Computed values

r2SCAN run on Al3PAs2 in Imm2 finished: softest optical mode frequency at q = 0 (negative if unstable) = 104.1 cm⁻¹
PBE run on scheelite-type NaO4I in I41/a finished: softest optical mode frequency at q = 0 (negative if unstable) = 83.38 cm⁻¹, average high-frequency dielectric constant = 3.114, zero-frequency electronic refractive index (directional average) = 1.765 [experiment: refractive index = 1.743 (H0_4, tetragonal, at 589 nm, along c)]
PET-OMat-S (machine-learned potential) run on Cd7Ge in P4/mmm finished: softest optical mode frequency at q = 0 (negative if unstable) = 22.17 cm⁻¹
r2SCAN run on carbon, freestanding sheet, -1.6% equibiaxial in-plane strain finished: softest optical mode frequency at q = 0 (negative if unstable) = 884.7 cm⁻¹